Computed values

We ran PET-OMAD-S (machine-learned potential) on S2 Sc1 Tl1 [P6$_{3}$/mmc] (biaxially strained by +1% in the (10-10) plane) and found that its energy relative to the unstrained cell is 1.515 meV/atom and its mean in-plane stress, positive in tension is 1.090 GPa.
We ran optB88-vdW on trigonal Se [P3221] (+1.6% uniaxial strain along [11-20]) and found that its energy relative to the unstrained cell is 0.361 meV/atom and its uniaxial stress, positive in tension is 0.271 GPa.
When Ti3CN2 [Immm] (-1.2% biaxial strain in the (010) plane) is calculated with MACE-MPA-0 (machine-learned potential), the energy relative to the unstrained cell is 6.009 meV/atom and the mean in-plane stress, positive in tension is -8.557 GPa.
We ran PET-OMat-S+D3(BJ) (machine-learned potential) on As1 In4 P3 [Amm2] (+3% shear deformation between [100] and [001]) and found that its energy relative to the unstrained cell is 3.022 meV/atom and its shear stress is 1.210 GPa.
When N3 Nb1 Ta2 [Pmc2$_{1}$] (ε$_{biax}$ = +1.5% in the (100) plane, all other strains zero) is calculated with PET-OMat-S (machine-learned potential), the energy relative to the unstrained cell is 11.19 meV/atom and the mean in-plane stress, positive in tension is 9.984 GPa.
When Mo3 S4 Se4 W1 [P3m1] (biaxially strained by +2% in the (0001) plane) is calculated with PBE+D3(BJ), the energy relative to the unstrained cell is 10.93 meV/atom and the mean in-plane stress, positive in tension is 4.733 GPa.
When La4Al3FeO12 [Im-3m] (+2.4% biaxial strain in the (001) plane, other dimensions held) is calculated with SevenNet-0 (machine-learned potential), the energy relative to the unstrained cell is 16.09 meV/atom and the mean in-plane stress, positive in tension is 9.001 GPa.
We ran GGA-PBE on Br2 Cs2 F4 Zr1 [P4/mmm] (under uniaxial strain of +1% in the [001] direction) and found that its energy relative to the unstrained cell is 0.107 meV/atom and its uniaxial stress, positive in tension is 0.138 GPa.
We ran SevenNet-0 (machine-learned potential) on WRe7 [Pmmm] (+1.5% uniaxial strain along [100]) and found that its energy relative to the unstrained cell is 1.013 meV/atom and its uniaxial stress, positive in tension is 1.417 GPa.
We ran PET-MAD-S 1.6 (machine-learned potential) on Cs1 Ga1 Te2 [C2/c] (biaxially strained by -3% in the (010) plane) and found that its energy relative to the unstrained cell is 7.696 meV/atom and its mean in-plane stress, positive in tension is -1.088 GPa.
We ran EAM (force field) on Mo3 W4 [Fmm2] (biaxially strained by -1.5% in the (001) plane) and found that its energy relative to the unstrained cell is 12.06 meV/atom and its mean in-plane stress, positive in tension is -8.369 GPa.
When Cd1 O2 Zn1 [P3m1] (biaxially strained by +1.5% in the (10-10) plane) is calculated with revPBE+D3, the energy relative to the unstrained cell is 2.663 meV/atom and the mean in-plane stress, positive in tension is 2.020 GPa.
We ran GGA-PBEsol on Ge2 Ni1 Pd1 [P2$_{1}$/m] (under uniaxial strain of -0.75% in the [010] direction) (remark: doubtful) and found that its energy relative to the unstrained cell is 0.307 meV/atom.
When Mo1 S1 Se1 [P-6m2] (under uniaxial strain of -0.8% in the [1-100] direction) is calculated with PBE+D3(BJ), the energy relative to the unstrained cell is 0.800 meV/atom and the uniaxial stress, positive in tension is -1.609 GPa.
When a sheet of HfZr2S6 (+1.5% uniaxial strain in its plane, at right angles to a shortest lattice vector) is calculated with GGA-PBEsol, the energy relative to the unstrained cell is 1.899 meV/atom and the uniaxial stress, positive in tension is 1.127 N/m.
We ran PET-OMat-S (machine-learned potential) on sulvanite-type copper tantalum selenide (+2.4% [111] uniaxial strain, lateral dimensions fixed) and found that its energy relative to the unstrained cell is 2.237 meV/atom and its uniaxial stress, positive in tension is 1.267 GPa.